{"compound": "bixbyite In2O3", "system": "zirconium–vacancy complex (Zr_{In}–V_{In}), charge -1, spin 1/2, on the In site with 6 O at a mean 2.18 Å and the In site with 6 O at a mean 2.19 Å, about C1 symmetry, nucleus: O with 4 In at 2.16 to 2.22 Å, 2.66 Å from the atom with the most spin", "method": "HSE06 hybrid DFT", "remark": "this charge is never the stable one", "¹⁷O HFC principal value Aii (lowest in magnitude) [MHz]": 3.54, "oxygen-17 hyperfine interaction tensor eigenvalue with the middle absolute value [MHz]": 3.89, "¹⁷O HFC principal value Aii (greatest in magnitude) [MHz]": -27.0, "core contribution to the ¹⁷O Fermi contact term [MHz]": 8.47}
{"compound": "rutile GeO2", "system": "gold at the germanium position (Au_{Ge}), M_tot = 1 μ_B at q = 0, M_tot = 2 μ_B at q = -1", "method": "DD-r2SCAN", "remark": "such values missed their lab check", "Eem for electron capture at q = 0 (vertical, if radiative) [eV]": 0.66, "E_opt (vertical), electron photoionization to the conduction band from charge -1 [eV]": 3.11, "vertical PL energy, valence band hole captured by the defect at q = -1 [eV]": 1.89, "vertical optical ionization energy, hole to the valence band, initial charge state 0 [eV]": 4.33}
{"compound": "H2O* → OH* + H* on Rh(211) precovered with 1.7 hfac nm⁻²", "system": "1.78 nm² cell, hfac: hexafluoroacetylacetonate", "method": "RPBE//rev-vdW-DF2", "remark": "not checked against measurements; the layer rearranges into a lower form than its reference; the layer has a lower arrangement that the search missed; the search may have missed a lower arrangement of the layer", "reaction energy for separately adsorbed reactants and products [eV]": -0.10}
{"compound": "a-In–Ga–Zn–O with cation ratio In:Ga:Zn = 3:1:1", "system": "In atom (bonded to 6 O; 3.38 Å from the defect) at interstitial H (charge -1; as a hydroxyl; nearest metals In at 2.6 Å, Zn at 2.8 Å, In at 2.8 Å, In at 2.9 Å and In at 3.0 Å)", "method": "r2SCAN meta-GGA", "remark": "such values missed their lab check, which had only other elements; a learned potential made the glass; it may ionize in a larger cell; metals trap two of the electrons, and in HSE06 such forms are almost never as stable as charge +1; includes a lasting rearrangement of the glass", "indium-115 quadrupolar coupling C_Q [MHz]": -206, "η (EFG)": 0.87}
{"compound": "gaseous HfMeCl", "system": "name: chloro(methyl)hafnium", "method": "G0W0@ωB97X-D3(BJ)//ωB97X-D3(BJ)", "remark": "not checked against measurements", "ionization energy of occupied level 1, counted from the highest, degenerate levels grouped [eV]": 7.1, "ionization energy of occupied level 2, counted from the highest, degenerate levels grouped [eV]": 10.3, "ionization energy of occupied level 3, counted from the highest, degenerate levels grouped [eV]": 12.0, "ionization energy of occupied level 4, counted from the highest, degenerate levels grouped [eV]": 12.9, "ionization energy of occupied level 5, counted from the highest, degenerate levels grouped [eV]": 14.3, "ionization energy of occupied level 6, counted from the highest, degenerate levels grouped [eV]": 22.0}
{"compound": "amorphous Ga-Zn mixed oxide with a molar Ga-to-Zn ratio of 5:1", "system": "O atom (bonded to 3 Ga; 2.79 Å from the defect) (the higher in coupling of 2 such) at an O vacancy holding one H (charge +1; as H on metal; the missing O was bonded to 3 Ga; nearest metals Ga at 1.7 Å, Ga at 2.3 Å, Ga at 2.5 Å, Ga at 2.9 Å and Ga at 3.3 Å)", "method": "HSE06 on r2SCAN geometries", "remark": "such values missed their lab check; a learned potential made the glass", "¹⁷O quadrupolar coupling constant C_Q [MHz]": 6.28}
{"compound": "2×1-reconstructed Si(100) slab with both atoms of every dimer singly H-terminated", "system": "surface Si atom (bonded to 4 Si, and to Cu of the adsorbate; 1.1 Å below the adsorbate-free surface's top heavy atom) beside the adsorbed product of the step Si-H* + Cu(acac)2 → Si-Cu(acac)* + Hacac, areal coverage of 0.85 per square nanometer", "method": "HSE06 ΔSCF on r2SCAN+rVV10 geometries", "remark": "its lab check passed, but had no case like this; the product may have lower forms", "EB(Si 2p3/2) (adsorbate-free surface E_vac = 0, calibrated to one experimental line) [eV]": 104.15, "ΔEB(Si 2p3/2) relative to the substrate line [eV]": 0.24}
{"compound": "OsSi", "space_group": "#221", "system": "freestanding [111]-oriented nanowire, 0.56 nm in diameter,, 10 atoms per unit cell, composition Os5Si5", "method": "RPBE on rescaled r2SCAN geometries", "remark": "this method missed its lab check on elements' work functions; partly reconstructed from the ideal cut", "work function Φ [eV]": 4.71}
{"compound": "Si(001)/SiO2 interface", "system": "Si dangling bond (backed by three Si, a centre of the Pb family) near the interface, 0.9 Å into the Si from interface 1, total charge 0, reaction: Si• + H2 → Si-H + H", "method": "RPBE", "remark": "one path at one site in one model; the same calculation in HSE06 missed its lab check", "reaction energy from isolated reactants to isolated products [eV]": 1.23}
{"compound": "a-In–Ga–Zn–O with cation ratio In:Ga:Zn = 1:1:4", "system": "interstitial H (charge -1)", "method": "r2SCAN meta-GGA", "remark": "not checked against measurements; a learned potential made the glass; with the core hole its sign may differ; some sites include a lasting rearrangement of the glass; most sites probably have a lower form", "1σ scatter in the initial-state O 1s XPS binding-energy shift among 24 sites, each averaged over the O within 4 Å of the defect, relative to the same atoms without it [eV]": 0.09}
{"compound": "SiI2OCH(CH3)2 adsorbed on Si/Ti-terminated C54-TiSi2(131) (axes a < b < c)", "method": "rev-vdW-DF2", "remark": "some starts fell apart, so it may be short-lived", "minimum adsorbate–surface O–Ti distance [angstrom]": 2.11, "minimum adsorbate–surface Si–Ti distance [angstrom]": 2.56, "minimum adsorbate–surface I–Ti distance [angstrom]": 2.81, "r(C–C) within the adsorbate [angstrom]": 1.51, "intramolecular C–O bond length of the adsorbed species [angstrom]": 1.50, "intramolecular O–Si bond length of the adsorbed species [angstrom]": 1.75}
{"compound": "Si3Ge:Ti (P-4m2, [Ti] = 7.5×10²⁰ cm⁻³, 6.25% of Ge sites)", "system": "ordered alloy, neutral dopants in a periodic supercell, undoped r2SCAN lattice parameters", "method": "r2SCAN meta-GGA", "remark": "not checked against measurements", "mean linear eigenstrain of the cell [%]": 0.197, "Δc/c upon cell relaxation [%]": 0.356, "lattice strain perpendicular to the c axis upon cell relaxation [%]": 0.118, "fractional lattice constant change divided by dopant number density [Å^3]": 2.62, "computed bandgap shift caused solely by the dopants' lattice strain [eV]": 0.001}
{"compound": "zinc-blende GaP", "system": "tantalum at the gallium position (Ta_{Ga}), M_tot = 1 μ_B at q = +1, M_tot = 2 μ_B at q = 0", "method": "HSE06 hybrid DFT", "remark": "such energies were too low in their lab check", "Eem for electron capture at q = +1 (vertical, if radiative) [eV]": 1.34, "E_opt (vertical), electron photoionization to the conduction band from charge 0 [eV]": 1.56, "vertical PL energy, valence band hole captured by the defect at q = 0 [eV]": 0.70, "vertical optical ionization energy, hole to the valence band, initial charge state +1 [eV]": 0.92}
{"compound": "clean NiSi(010) (Pnma setting, b the shortest axis)", "system": "Cl atom (bonded to W) of intact adsorbed WCl5, areal coverage of 0.89 per square nanometer", "method": "r2SCAN on r2SCAN+rVV10 geometries", "remark": "the thin slab distorts; the surface is metastable, as it has a lower form; at best metastable, as a reacted form is lower; a charge-transfer final state, so the main line may lie higher", "Q_Bader of Cl (final state, incl. core-hole charge) [e]": 0.02, "core-hole-induced increase in the adsorbate's Bader electron count (overestimates CT)": 0.87}
{"compound": "amorphous Ga-Zn mixed oxide with a molar Ga-to-Zn ratio of 1:1", "system": "Zn atom (bonded to 5 O; to 4 O without the defect; 3.60 Å from the defect) at interstitial H (charge -1; as H on metal; nearest metals Ga at 1.6 Å, Zn at 1.7 Å, Zn at 2.7 Å, Ga at 2.7 Å and Ga at 3.2 Å)", "method": "HSE06 on r2SCAN geometries", "remark": "such values missed their lab check; a learned potential made the glass; usually not the lowest form at this charge; includes a lasting rearrangement of the glass", "C_Q(⁶⁷Zn) [MHz]": 16.8}
{"compound": "an NbOI2-type monolayer of NbOI2", "system": "at +4% strain along the metal-oxygen chain axis with the other axis held, relaxed from a polar start", "method": "HSE06 on r2SCAN+rVV10 geometries", "remark": "not checked against measurements", "computed VBM–CBM gap [eV]": 2.12}
{"compound": "wurtzite AlN", "space_group": "P63mc", "system": "Be on Al's site next to Hf on Al's site, in its lowest form at each charge", "method": "r2SCAN meta-GGA", "remark": "not checked against measurements", "lowest principal elastic dipole moment at charge -1 and EF = Ev (positive sign: defect expands the lattice) [eV]": -2.2, "elastic dipole P_mid (intermediate eigenvalue, positive for outward expansion of the crystal), charge -1, EF = VBM [eV]": 10.9, "highest principal component of the elastic dipole tensor, P_max (charge state -1, Fermi level at the valence band maximum, positive for expansion of the host) [eV]": 12.3}
{"compound": "the second transition state in the aqueous cleavage of the Hf-O bond of Hf(OH)F2-OHf(OH)3 (a cluster model of HfO2) by HF", "system": "3 further explicit waters, etchant at 1 mol/L, a path on which the metal first binds the new group; at this point: Hf-O breaks", "method": "B3LYP-D4/C-PCM", "interatomic distance r(Hf-O) for the bond to the departing group [angstrom]": 3.250, "modulus of the imaginary frequency ωi [cm-1]": 82}
{"compound": "the gas-phase protolysis SiHCl(OH)2 + H2O → SiH(OH)3 + HCl", "method": "ωB97X-D3(BJ)", "activation entropy at 298 K and 1 bar relative to the separated reactants on the singlet surface [J/(mol K)]": -167.5, "ZPE correction to the singlet barrier height measured from the isolated reactants [kJ/mol]": 14.5}
{"compound": "aqueous cleavage of the Al-O bond of Al(OH)2(H2O)-OSi(OH)3 (a cluster model of a silicate of Al) by water (helped by NH3)", "system": "1 M etchant, +3 explicit H2O, hydrolytic cleavage", "method": "ωB97M-V/C-PCM//B3LYP-D4", "remark": "this method missed its lab check; the metal has fewer neighbors than in many solids, so may react far more easily than its film; the metal may hold too few waters; ωB97M-V's barriers on metals are below measured ones; forms with a further bridge, which can be much lower, were left out", "activation free energy at 25 °C (largest rise from the reactants or any earlier minimum) [kJ/mol]": 70.4, "log10 of the per-bond transition state theory rate in s⁻¹ at 25 °C in 1 M etchant": 0.5}
{"compound": "third transition state in the aqueous cleavage of the Si-O bond of Si(NH2)2(OH)-OSiH3 (a cluster model of silicon oxynitride) by H2F3⁻", "system": "3 further explicit waters, etchant at 1 mol/L, associative path; at this point: Si-F forms", "method": "ωB97M-V/SMD//B3LYP-D4", "Wiberg bond order (WBO) of the silicon–oxygen bond to the leaving group": 0.66, "IAO atomic charge at the Si centre [e]": 1.88, "IAO partial charge of the leaving oxygen atom [e]": -1.02, "Wiberg bond index of the forming Si–F bond": 0.09}
{"compound": "4H-SiC", "space_group": "P63mc", "system": "Cl on C's site next to a vacancy of Si, on the hexagonal site of Si and the quasi-cubic site of C, net spin 1 μB at charge +2 and 2 μB at charge +1", "method": "r2SCAN meta-GGA", "remark": "the spin is unsure; may be a broken-symmetry spin state; such values missed their lab check", "energy released on relaxing charge state +2 from the equilibrium geometry of charge state +1 to its own [eV]": 0.25, "Huang-Rhys parameter for charge state +2, from the relaxed geometry of charge state +1": 3.9, "ħΩ (charge +2, +2/+1 configuration coordinate) [meV]": 52, "energy released on relaxing charge state +1 from the equilibrium geometry of charge state +2 to its own [eV]": 0.25, "Huang-Rhys parameter for charge state +1, from the relaxed geometry of charge state +2": 3.9, "ħΩ (charge +1, +2/+1 configuration coordinate) [meV]": 52}
{"compound": "a-In–Ga–Zn–O with cation ratio In:Ga:Zn = 2:1:1", "system": "O atom (bonded to 3 In and 1 Zn; 2.68 Å from the defect) at an O vacancy (charge 0; the missing O was bonded to 3 In and 1 Zn; nearest metals Zn at 1.5 Å, In at 2.1 Å, In at 2.1 Å, In at 2.6 Å and In at 3.5 Å)", "method": "LAK on r2SCAN geometries", "remark": "such values missed their lab check; a learned potential made the glass; it may ionize in a larger cell", "¹⁷O quadrupolar coupling constant C_Q [MHz]": 1.46}
{"compound": "gaseous SeI2", "system": "name: selenium diiodide", "method": "G0W0@ωB97X-D3(BJ)//ωB97X-D3(BJ)", "ionization energy of occupied level 7, counted from the highest, degenerate levels grouped [eV]": 19.7}